Calculated properties

compound & space group & case & method & remark & result \\
\hline
TiSn3S7Te & P3m1 & - & DFT (LDA) & - & D(E) averaged from about 0.4 eV below to about 0.4 eV above EF 0.319 states/eV per atom \\
Heusler YCu2In & - & (110)-oriented surface, 4.6 Å film & PET-OMat-S (machine-learned potential) & - & surface energy σ 1.08 J m⁻² \\
Ag6Cu & R-3 & neutral N interstitial, 28-atom cell, Cu-rich & DFT-PBEsol & - & defect formation energy 2.67 eV \\
ordered BaSe0.75Te0.25 & I4/mmm & - & PET-OMAD-S (machine-learned potential) & - & stiffness matrix element C44 11.94 GPa; Voigt-Reuss-Hill Poisson ratio ν_VRH 0.274; polycrystalline longitudinal sound velocity 3.456 km/s; polycrystalline shear wave velocity 1.928 km/s; Debye temperature from elastic wave velocities 191.7 K \\
PdNiGe2 & P21/m & (010)-oriented surface, 5.3 Å film & HISS & - & D(E) averaged from about 0.2 eV below to about 0.2 eV above EF 0.261 states/eV per atom \\
Hf4C2SbTe & P-6m2 & carbon-site nitrogen, 1 in 8 & optPBE-vdW & - & D(E) averaged from about 0.4 eV below to about 0.4 eV above EF 0.347 states/eV per atom \\
cubic TiAl3 & - & titanium-site platinum, 1 in 8 & DFT (r2SCAN) & - & a 3.963 Å; mean distance between the dopant and its 12 nearest neighbours 2.843 Å; volume change per atom 0.539 % \\
TeSO4 & Ima2 & - & WC & doubtful: it includes the strain energy of another functional's geometry & ΔHf -1.02 eV/atom \\
Mn5Si3-type Ti5Si3 & - & silicon-site silver, 1 in 12 & rev-vdW-DF2 & - & D(E) averaged from about 0.4 eV below to about 0.4 eV above EF 0.790 states/eV per atom \\
HfZr2S6 & P-3m1 & neutral sulfur monovacancy (next to 3 S and 4 Zr), 36-atom cell, from the pure elements & TPSS & doubtful: it includes the strain energy of another functional's geometry & defect formation energy -0.28 eV \\
Ti3Co & Cmcm & neutral titanium monovacancy (14-fold site), 24-atom cell, Co-rich & GAM & doubtful: it includes the strain energy of another functional's geometry & defect formation energy 3.48 eV \\
Sc6RuP2 & P31m & Hf substituting for Sc (11-fold site), 1 in 18 & DFT (r2SCAN) & - & D(E) averaged from about 0.4 eV below to about 0.4 eV above EF 0.858 states/eV per atom \\
ZrSOI2 & P-1 & - & HSE06+D3 & - & mean nearest-neighbour distance of O 1.697 Å \\
AgInBi & Immm & (001)-oriented surface, 17.6 Å film & HISS & doubtful: it includes the strain energy of another functional's geometry & surface energy σ 0.58 J m⁻² \\
Cd4MnS5 & I-4 & sulfur-site selenium (next to 3 Cd and 1 Mn), 1 in 15 & DFT (r2SCAN) & - & total magnetization of the cell 15 μB; maximum spin magnetic moment on a single atom 4.365 μB \\
ordered Hf0.5Ti0.5Zn & P4/mmm & neutral antisite titanium on the zinc sublattice, 32-atom cell & DFT-PBEsol & doubtful: the moment doesn't fit the electron count, so bands are partly filled on this k-mesh & total magnetization of the cell 1.389 μB; maximum spin magnetic moment on a single atom 0.778 μB \\
Cd2GeSe4 & I-4 & neutral O interstitial, 35-atom cell, from the pure elements & DFT (LDA) & doubtful: it includes the strain energy of another functional's geometry & defect formation energy -0.93 eV \\
Ca2ScO3 & - & (001)-cut slab, about 10 Å thick ({110} on the underlying cubic axes), with Mg for the outermost Ca & HSE12s & - & work function φ 4.09 eV \\
TaWAu & P4/nmm & (100) surface, 6.6 Å film & r2SCAN+SOC & - & work function φ 4.22 eV \\
Cs2TiP2 & Ibam & titanium-site vanadium, 1 in 6 & DFT (LDA) & doubtful: it includes the strain energy of another functional's geometry & substitution energy E_sub 1.16 eV \\
CaSr3Pd & Fmm2 & - & hybrid DFT (HSE06) & - & D(E) averaged from about 0.4 eV below to about 0.4 eV above EF 0.623 states/eV per atom \\
Sc4Pd2AgIn & R-3m & - & DFT (r2SCAN) & - & average volume per atom 19.5 Å^3/atom \\
Sn2ZnO3 & Pmn21 & neutral O vacancy (next to 2 Sn and 1 Zn), 24-atom cell & PBE0 & - & calculated largest eigenvalue gap in the neighborhood of the Fermi level 2.013 eV; calculated electronic gap between occupied and empty levels 2.013 eV \\
Nb2WMo4 & Fmm2 & (100)-oriented surface, 7.9 Å film & hybrid DFT (HSE06) & doubtful: it includes the strain energy of another functional's geometry & surface energy σ 3.48 J m⁻² \\
LaCu2O4 & I41/a & neutral lanthanum monovacancy, 28-atom cell, from the pure elements & r2SCAN+D4 & doubtful: it includes the strain energy of another functional's geometry & defect formation energy 11.39 eV \\
Ti6V7 & R-3m & neutral titanium monovacancy (14-fold site), 52-atom cell, V-rich & DFT (r2SCAN) & - & defect formation energy 2.21 eV \\
L21 ScCu2Ga & - & scandium-site hafnium, 1 in 8 & r2SCAN+D3(BJ) & - & substitution energy E_sub 0.31 eV \\
beta-Zn3As2O6 & - & - & DFT-PBEsol & - & static dielectric constant ε0 7.7 \\
Pd5Ag4Zn & P4/mmm & - & DFT (r2SCAN) & - & D(E) averaged from about 0.2 eV below to about 0.2 eV above EF 0.335 states/eV per atom \\
RbLiZnSe2 & I-4m2 & selenium-site antimony, 1 in 18 & hybrid DFT (HSE06) & - & calculated largest eigenvalue gap in the neighborhood of the Fermi level 1.292 eV; calculated electronic gap between occupied and empty levels 1.292 eV; total magnetization of the cell 1 μB; maximum spin magnetic moment on a single atom 0.355 μB \\
SrCaCu4O6 & Pmm2 & - & DFT-PBEsol & - & D(E) averaged from about 0.4 eV below to about 0.4 eV above EF 0.296 states/eV per atom \\
U3Ga5 & Cmmm & gallium-site germanium (site 2 of 3), 20% Ge & DFT-PBEsol & - & D(E) averaged from about 0.4 eV below to about 0.4 eV above EF 1.557 states/eV per atom \\